[HSE06] Er(ClO4)3 [P63/m] (remark: 4f levels left out): calculated minimum direct band gap = 7.33 eV
[r²SCAN] Ti5Co4Ga [P4/mmm]: Ga 4p PDOS per atom integrated over occupied states = 2.5, DOS-weighted average of E − EF over occupied Ga 4p states = -3.24 eV
[r2SCAN+rVV10] CdIBr2 [P-1]: energy above the hull (EAH) = 60 meV per atom, cohesive energy (E_coh) = 2.16 eV/atom, density = 4.80 g/cc, formation energy per atom including spin-orbit coupling = -0.723 eV/atom
[r²SCAN] La2Ir4AlSi3 [P-4m2]: lanthanum 5d density of states at the Fermi energy per eV per lanthanum atom = 0.82, lanthanum 4f density of states at the Fermi energy per eV per lanthanum atom = 0.10, iridium 5d density of states at the Fermi energy per eV per iridium atom = 0.45, aluminum 3p density of states at the Fermi energy per eV per aluminum atom = 0.56, silicon 3p density of states at the Fermi energy per eV per silicon atom = 0.44
[r²SCAN] Ti6TaNb2 [Ibam]: Vzz(Ta) = 14.3 ×10²¹ V/m², η of the EFG at Ta = 0.96, unsigned quadrupole coupling constant (QCC) of Ta = 1099 MHz, maximum tantalum nuclear quadrupole resonance (NQR) frequency = 212 MHz, Vzz(Nb) = 5.40 ×10²¹ V/m², η of the EFG at Nb = 0.57
[r²SCAN] Cs2RbK3F6 [C2/m]: effective mass of holes in the b direction = 8.0 m₀, effective mass of holes in the c direction = 10 m₀
[r2SCAN+rVV10] InI2Br [P1]: average atomic basin volume of indium from Bader analysis = 16.8 Å³, average atomic basin volume of iodine from Bader analysis = 45.4 Å³, average atomic basin volume of bromine from Bader analysis = 38.4 Å³
[r2SCAN+rVV10] La3GeS2 [Immm]: bulk modulus B0 = 74 GPa
[r²SCAN] TiTa2Sn [Cmcm]: magnetization M = 0.00 Bohr magnetons per atom
[HSE06] KLaMgS3 [Pnma]: calculated energy band gap = 3.61 eV
[r2SCAN+U+rVV10] PbCd2MnCl8 [P2/m]: magnetization M = 0.00 Bohr magnetons per atom
[r²SCAN] NaRuF6 [R-3]: Vzz(Na) = -0.24 ×10²¹ V/m², η of the EFG at Na = 0.00, unsigned quadrupole coupling constant (QCC) of Na = 0.606 MHz, maximum sodium nuclear quadrupole resonance (NQR) frequency = 0.303 MHz, Vzz(Ru) = -0.45 ×10²¹ V/m², η of the EFG at Ru = 0.03
[r²SCAN] Ti3Nb2Ga2 [R-3m]: Ti 3d PDOS per atom integrated over occupied states = 2.8, DOS-weighted average of E − EF over occupied Ti 3d states = -1.39 eV, Nb 4d PDOS per atom integrated over occupied states = 4.4, DOS-weighted average of E − EF over occupied Nb 4d states = -1.67 eV, Ga 4s PDOS per atom integrated over occupied states = 1.2, DOS-weighted average of E − EF over occupied Ga 4s states = -6.80 eV
[r²SCAN] Zr4Ir7Ga6 [Im-3m]: small-sphere absorption in water over the 400–700 nm range = 8.1 μm²/μm³, small-sphere absorption in water over the 700–1350 nm range = 3.1 μm²/μm³
[r²SCAN] La3Pt8Al [R3m]: small-sphere absorption in water over the 400–700 nm range = 13 μm²/μm³, small-sphere absorption in water over the 700–1350 nm range = 5.3 μm²/μm³
[r2SCAN shifted to the HSE06 gap] SrAl4S7 [Pmn21]: n∞ = 2.12, optical dielectric constant = 4.48, n(589 nm) = 2.18, birefringence Δn at long wavelengths = 0.025, birefringence value (Δn) at λ = 589 nm = 0.028, constringence = 24